PET-OMat-S (machine-learned potential) predicts that Nb2WMo2 (I4/mmm) (-4.5% uniaxial strain along [100], other dimensions held) has an elastic strain energy of 45.04 meV/atom and an applied uniaxial stress (σ > 0 for tension) of -20.18 GPa. optB88-vdW predicts that a 2D sheet of ZrMoS4 (+2.4% equibiaxial in-plane strain) has an elastic strain energy of 15.18 meV/atom and a mean in-plane 2D stress (positive = tensile) of 2.869 N/m. SevenNet-0 (machine-learned potential) gives tetragonal MoWO6 (#99) (-2.4% equibiaxial strain in (001)) an elastic strain energy of 21.03 meV/atom and an avg. in-plane stress (+ = tension) of -9.133 GPa. PET-OMat-S (machine-learned potential) gives tetragonal EuZn2Ge2 (#129) ((110) plane strained biaxially by +4.5%, remaining dimensions unchanged) an elastic strain energy of 32.38 meV/atom and an avg. in-plane stress (+ = tension) of 5.092 GPa. PET-OMAD-S (machine-learned potential) predicts that monoclinic Zn2Hg2Se3Te (#6) (under uniaxial strain of +2.4% in the [100] direction) has an elastic strain energy of 3.545 meV/atom and an applied uniaxial stress (σ > 0 for tension) of 1.776 GPa. PET-MAD-S 1.6 (machine-learned potential) gives MgZn2O3 (P3m1) (+1.2% biaxial strain in the (0001) plane) an elastic strain energy of 2.216 meV/atom and an avg. in-plane stress (+ = tension) of 2.469 GPa. PBEsol gives orthorhombic GeSiO4 (#18) (+1.2% equibiaxial strain in (100)) an elastic strain energy of 3.780 meV/atom and an avg. in-plane stress (+ = tension) of 6.282 GPa. SevenNet-l3i5+D3(BJ) (machine-learned potential) gives monoclinic HfZr2TiO8 (#6) (+1.5% equibiaxial strain in (001)) an elastic strain energy of 2.553 meV/atom and an avg. in-plane stress (+ = tension) of 1.359 GPa. PBEsol gives monoclinic AgIn (#12) (-1.5% equibiaxial strain in (001)) (remark: doubtful) an elastic strain energy of 2.836 meV/atom. PET-MAD-S 1.6 (machine-learned potential) predicts that trigonal SnSi5C4Ge2 (#156) (+3% equibiaxial strain in (10-10)) has an elastic strain energy of 21.96 meV/atom and an avg. in-plane stress (+ = tension) of 7.750 GPa. PET-OMat-S (machine-learned potential) gives orthorhombic PbSiGe6 (#38) (+1.6% uniaxial deformation along [010], cell otherwise fixed) an elastic strain energy of 2.052 meV/atom and an applied uniaxial stress (σ > 0 for tension) of 1.548 GPa. PET-MAD-S 1.6 (machine-learned potential) gives tetragonal Y2AuCuSb4 (#115) (+3% equibiaxial strain in (001)) an elastic strain energy of 11.24 meV/atom and an avg. in-plane stress (+ = tension) of 2.642 GPa.